Task: estimate the r²SCAN result for MgRuTaO6 (space group P42nm).
Answer: ∂Eg/∂p -5.8 meV/GPa, computed V(dE_g/dV) 1.13 eV, computed dE_g^dir/d ln V 0.57 eV, d(log moment)/d(log volume) 0.09 and bulk modulus (K) 195 GPa

Q: What does r²SCAN give for CaCoNi2Ga4 (space group R-3m)?
A: The B0 is 90 GPa.

Task: estimate the r²SCAN result for Sc12RuIn3 (space group P4/mmm).
Answer: d(log moment)/d(log volume) 0.00 and bulk modulus (K) 69.3 GPa

Q: What does r²SCAN give for MgNi6Ge6 (space group P6/mmm)?
A: The formation enthalpy is -0.21 eV/atom.